Calculated properties

We ran r²SCAN+rVV10 on the etch step (*Ge)2(*GeH)GeH + CF2(g) → (*Ge)(*GeH)GeH-CF2-*Ge (CF2 inserting into the Ge-Ge back bond) on H-terminated Ge(100)-(2×1) (one H per dimer atom) (computational cell spanning 1.28 nm² in the surface plane) and found that its length of the new Ge-C bond in the product (shorter of two) is 1.98 Å and its length of the new Ge-C bond in the product (longer of two) is 2.03 Å.